Simulation summary

Ga7Al7O12F2 [P-1], middle pair
functional: HSE06
DOS near EF (about ±0.4 eV): 0.083 states/eV per atom